- tetragonal (P42/nmc) ZrO2 with Ga on 6.25% of the cation sites and V on 6.25% of the cation sites, stress-free, one quasi-random Zr28Ga2V2O64 cell: r²SCAN+rVV10 (remark: the tetragonal cell is distorted, and is tetragonal only on average) mean Born effective charge of Ga 3.38 e, mean Born effective charge of Zr 5.43 e, mean Born effective charge of V 4.75 e, mean Born effective charge of O -2.63 e
- clean Ru(0001) surface after uptake of 23.8 F atoms/nm², reaction F(g) → F(surface), surface area of 0.76 nm² per cell: RPBE//r²SCAN+rVV10 (remark: r2SCAN+rVV10 missed its lab check; a rebuilt layer, which a real surface needn't reach) mean reaction energy (from zero up to this coverage) -3.12 eV
- amorphous HfO2 surface bearing 6.7 OH groups per nm², reaction O-H* + Ru(tmm)(CO)3 → O-Ru(CO)3(tmm·H)* (Ru(tmm)(CO)3 = tricarbonyl(trimethylenemethane)ruthenium) at a full inhibitor layer of 3-hexyne (bound by hexyne + H* → C6H11*; 2.5 per nm²), A = 1.19 nm² per cell: optB88-vdW//r²SCAN+rVV10 (remark: not checked against measurements; one patch of a glass that a learned potential made) transition-state energy (relative to the separated reactants) 1.88 eV, activation barrier (from the adsorbed state) 2.67 eV, shift of the transition-state energy by the inhibitor (inhibited less uninhibited surface, each at its best site) 1.62 eV, reaction energy (from the separated reactants to the adsorbed products) 0.65 eV
- the gas-phase dissociation ZrCl(OMe)2 → Zr(OMe)2 + Cl: r²SCAN-D4//ωB97X-D3(BJ) (remark: not checked against measurements; a ground state's spin is unsure) bond dissociation energy at 0 K 5.53 eV
- ferroelectric LiNbO3 [R3c], W on Li's site: r²SCAN with HSE06 band edges (remark: an unsure finite-size correction) zero phonon line (hole capture at charge +4) 3.35 eV, relaxation energy (hole capture at charge +4) 0.99 eV, mean phonon energy (hole capture at charge +4) 78 meV, lower bound on the Huang Rhys factor (hole capture at charge +4) 12.7, classical barrier to nonradiative capture (hole capture at charge +4) 1.39 eV, emission width at 300 K (hole capture at charge +4) 0.69 eV
- low-density amorphous structure of InGaZnO4 at 5.53 grams per cubic centimetre, O atom (bonded to 1 In, 1 Ga and 1 Zn at 1.82 to 2.08 Å), melt-quench model no. 7, without defects: LAK on r²SCAN geometries (remark: such values missed their lab check; a learned potential made the glass; the sign means little, as η is near 1) quadrupole coupling C_Q of ¹⁷O -4.28 MHz
- a-In–Ga–Zn–O with cation ratio In:Ga:Zn = 1:1:2, O atom (bonded to 2 In and 2 Zn; 3.19 Å from the defect) at an O vacancy holding one H (charge +1; as H on metal; the missing O was bonded to 1 In, 1 Ga and 2 Zn; nearest metals In at 2.0 Å, Zn at 2.3 Å, Zn at 2.4 Å, Ga at 2.7 Å and Zn at 3.5 Å): r²SCAN (remark: such values missed their lab check; a learned potential made the glass; includes a lasting rearrangement of the glass) quadrupole coupling C_Q of ¹⁷O -3.01 MHz, field-gradient asymmetry η 0.59
- gaseous SiHEt2⁻, singlet, anion of: diethylhydridosilicon: ωB97X-D3(BJ) Si-H distance (center to ligand) 1.550 Å, Si-C distance (center to ligand) 1.958 Å, C-Si-C angle 100 degrees, smallest C-Si-H angle 96 degrees, largest C-Si-H angle 97 degrees
- TiN/o-Hf0.5Zr0.5O2/TiN stack in short circuit ((001)-oriented Pca2_1 film, Ti-terminated (111) electrodes), 8 cation planes thick, ordered alloy, rock-salt TiN strained to fit the film, abrupt single-domain model, polarization counted from cubic fluorite, with 1/6 O removed for each outermost cation at its top interface, polarized away from the top interface, planes counted from the interface that the polarization points away from: r²SCAN+rVV10 (remark: not checked against measurements; the film became distorted at an interface) density of states at the Fermi level in cation plane 7 0.066 per eV per cation, density of states at the Fermi level in cation plane 8 0.34 per eV per cation
- a bilayer of WSSe (S-W-Se from the bottom) on WSe2 in AbA CaC stacking, sites lettered from the bottom, anions in capitals, strained to a common lattice: RPA@PBEsol on r²SCAN+rVV10 geometries (remark: not checked against measurements; sensitive to the layer spacing, which this method didn't relax) energy relative to AbA BcB stacking 7.33 meV per unit cell
- Si dangling bond (backed by two Si and one O) with added Cl near the interface of HfO2/SiO2 on Si(001), top interface SiO2/Si(001), no. 1, 0.6 Å on the Si side: HISS (remark: one site in one model; the site was built around H, so may be tight; a lower structure may be missing; not checked against measurements) passivation reaction energy (negative if exothermic) exchanging atoms with Cl2 molecules (Fermi level at mid-gap of Si) -2.67 eV, passivation reaction energy (negative if exothermic) from HCl, releasing 1/2 H2 (Fermi level at mid-gap of Si) -1.65 eV
- unsupported 6-cation-layer ZrO2 (001) slab cleaved from the tetragonal P42/nmc phase, orientation given for a 3.6 × 3.6 × 5.2 Å bulk cell, each surface carrying 1 adsorbed HF per 26 Å²: r²SCAN+rVV10 (remark: not checked against measurements; the film left that phase as it relaxed, and what it became depends on the search; sensitive to the arrangement of H) magnitude of the difference between its faces' vacuum levels 0.00 eV
- aqueous conversion of [WO2(C3H3O4)2(H2O)] (distorted octahedral, singlet, ligand bound by 3 carboxyl O, protonated at carboxyl O ×2) to [WO(C3H2O4)(C3H3O4)(OH)] (octahedral, singlet, ligand bound by 4 carboxyl O, protonated at carboxyl O), balanced by liquid water; ligand, in any protonation state: malonate: PBE0-D3(BJ)/SMD//B3LYP-D4 with no outer waters (remark: not checked against measurements) standard Gibbs energy change at 25 °C -6.8 kJ/mol
- Mo(110) (clean surface), bis(tert-butylimido)bis(dimethylamido)molybdenum adsorbed on a full inhibitor layer of 3-hexyne (bound by hexyne → C6H9* + ½ H2; 3.3 per nm²), A = 1.54 nm² per cell: optB88-vdW//r²SCAN+rVV10 (remark: not checked against measurements; its electronic state is in doubt) molecular adsorption energy (negative if bound) -0.99 eV
- CHCHCC* ⟶ CCHCC* + H* at the Si-terminated (011) facet of PtSi (lattice constants b < a < c): rev-vdW-DF2 (remark: not checked against measurements) reaction energy (each species adsorbed separately) 0.73 eV
- SiCl2/CoSi2(110) with mixed Co/Si termination: r²SCAN+rVV10//rev-vdW-DF2 (remark: the same calculation in rev-vdW-DF2 missed its lab check on binding energies) harmonic free energy of adsorption at 10 Pa (200 °C) -1.31 eV, harmonic free energy of adsorption at 10 Pa (300 °C) -1.06 eV, harmonic free energy of adsorption at 10 Pa (400 °C) -0.81 eV
- gas-phase dissociative ionization e⁻ + 2-C4F8 → CF3CFCFCF2 + F⁺ + 2 e⁻, parent molecule: (E)-octafluoro-2-butene: PBE0-D3(BJ)//ωB97X-D3(BJ) thermochemical threshold energy at 0 K 22.05 eV
- fluorinated α-Al2O3(0001), θ(F) = 15.3 nm⁻², ligand transfer F* + Zn(CH3)2 → CH3* + ZnF(CH3), which hands CH3 to a top Al atom (originally bonded to 3 O and 3 F), surface area of 1.37 nm² per cell: ωB97M-V//r²SCAN+rVV10 (remark: not checked against measurements; a surface atom is also pulled from its site; the product has a lower form) reaction energy (from the separated reactants to the separated products) 3.06 eV, desorption energy of the gaseous product 2.01 eV
- rutile-structured TiO2, epitaxial (001) film, -2% misfit strain, P42/mnm phase, ideal rutile frame with a ≤ b: PBEsol on r²SCAN+rVV10 geometries (remark: not checked against measurements) mean Born effective charge of Ti along a 6.51 e, mean Born effective charge of Ti along b 6.51 e, mean Born effective charge of Ti along c 7.53 e, mean Born effective charge of O along a -3.25 e, mean Born effective charge of O along b -3.25 e, mean Born effective charge of O along c -3.77 e
- Ca2HfO4 in the Ruddlesden-Popper structure, (001) film at 0% biaxial strain, space group Pbca, the ideal Ruddlesden-Popper cell's axes a ≤ b, single domain at 0 K and fixed strain: LDA (remark: not checked against measurements) permittivity between fields of ±1 MV/cm (normal to the film) 14.1, polarization induced by 1 MV/cm (normal to the film) 1.16 μC/cm², energy density stored at 1 MV/cm (normal to the film) 0.58 J/cm³
- bare TiN(100), reaction BuNH2 → C4H10N* + H* (by C-H scission, on the surface's metal atoms; BuNH2 = butylamine), 1.16 nm² cell: r²SCAN+rVV10 (remark: not checked against measurements) reaction energy (from the separated reactants to the adsorbed products) -0.72 eV
- a-In–Ga–Zn–O with cation ratio In:Ga:Zn = 2:2:1, O atom (bonded to 3 In and 1 Ga at 1.97 to 2.33 Å), melt-quench model no. 6, without defects: HSE06 on r²SCAN geometries (remark: such values missed their lab check; a learned potential made the glass) quadrupole coupling C_Q of ¹⁷O -2.46 MHz
- Sc-substituted polar orthorhombic Hf0.5Zr0.5O2 with Sc on 6.25% of cation sites and 1.56% of the O sites vacant to compensate it, (001) film, 0% biaxial strain, one Hf15Zr15Sc2O63 SQS: r²SCAN+rVV10 effective coordination number of O 3.4, mean bond length of O 2.134 Å
- diamond cubic silicon, substitutional Pt atom (Pt_Si), spin magnetic moments of 0 and 1 μB in charge states 0 and -1, respectively: HSE06 (remark: the spin is unsure; the carrier changes its orbital on the way; from an extrapolated curve; such barriers missed their lab check, and real ones can be far lower) classical capture barrier from the configuration-coordinate curves (electron capture at charge 0) 0.02 eV